Formula; Space group; System; Theory; Remark; Surface energy γ [J m⁻²]
PdNi2; P-3m1; (10-10) surface, 6.7 Å film; PET-OMat-S (machine-learned potential); -; 1.7
Ta4WMo intermetallic; P4/mmm, No. 123; (110) facet, film thickness 4.5 Å; N12; doubtful: it includes the strain energy of another functional's geometry; 3.0
SrAuBi2 intermetallic; P4/nmm, No. 129; (100) facet, film thickness 7.1 Å; vdW-DF3-opt1; doubtful: it includes the strain energy of another functional's geometry; 0.6
gold indium antimonide Au3InSb2; I4/mmm, No. 139; (001) facet, film thickness 8.6 Å; SOGGA; doubtful: it includes the strain energy of another functional's geometry; 0.3
NiBi3; Pnma; (010) surface, 6.1 Å film; PBEsol; -; 0.6
Mg2Zn3S5; Imm2; (100) surface, 5.8 Å film; rMS-RPBEl; doubtful: it includes the strain energy of another functional's geometry; 0.4
ZrRhPdAl intermetallic; I-4m2, No. 119; (100) facet, film thickness 4.1 Å; PBEsol; -; 1.8
SrCaTe4; P4/nbm; (100) surface, 10.3 Å film; HSE06; -; 0.4
NiCuAl intermetallic; Cmcm, No. 63; (001) facet, film thickness 7.6 Å; r2SCAN; -; 2.0
Co3Ga2Al; P4/mmm; (110) surface, 6.0 Å film; r2SCAN; -; 2.0
Sc2PAs; P6_3/mmc, No. 194; (11-20) facet, film thickness 3.8 Å; r2SCAN; -; 1.1
Pu2Pt intermetallic; Pnma, No. 62; (001) facet, film thickness 4.6 Å; PBEsol+SOC; -; 1.2
Sr5Ga2 intermetallic; C2/c, No. 15; (001) facet, film thickness 12.1 Å; PET-OMAD-S (machine-learned potential); -; 0.5
potassium thallium selenide KTlSe2; I4/mcm, No. 140; (101) facet, film thickness 13.2 Å; HSE06; -; 0.3
barium gold germanide BaAu3Ge; I4mm, No. 107; (100) facet, film thickness 7.1 Å; HSE06; doubtful: it includes the strain energy of another functional's geometry; 0.6
Sc3RuPt2; P4/mmm; (110) surface, 4.6 Å film; r2SCAN; -; 1.6
Pt7Sn3 intermetallic; C2/m, No. 12; (100) facet, film thickness 7.6 Å; HSE06; doubtful: it includes the strain energy of another functional's geometry; 1.1
PtCu4 intermetallic; I4/m, No. 87; (001) facet, film thickness 5.5 Å; SOGGA; -; 2.0
Zr2Rh2In; P4/mbm; (100) surface, 11.2 Å film; r2SCAN+D3(BJ)-ATM+SOC; -; 2.0
rutile molybdenum(IV) oxide; P4_2/mnm, No. 136; (110) facet, film thickness 10.4 Å; PBEsol; -; 1.6
Heusler AlTiZr2; -; (110) facet, film thickness 7.2 Å; MACE-MPA-0 (machine-learned potential); -; 1.5
cesium trifluorostannate; Pnma, No. 62; (010) facet, film thickness 9.0 Å; r2SCAN; doubtful: it includes the strain energy of another functional's geometry; 0.2
sodium uranium oxide Na4UO5; I4/m, No. 87; (001) facet, film thickness 9.2 Å; MACE-MPA-0 (machine-learned potential); -; 0.5
indium gallium aluminum nitride InGa3Al2N6; C2, No. 5; (100) facet, film thickness 9.6 Å; optPBE-vdW; doubtful: it includes the strain energy of another functional's geometry; 2.1